DFT results

- Ni12Fe11TiO32 (space group R32): r2SCAN+U density 5.42 g/cm³, energy above competing phases 11 meV/atom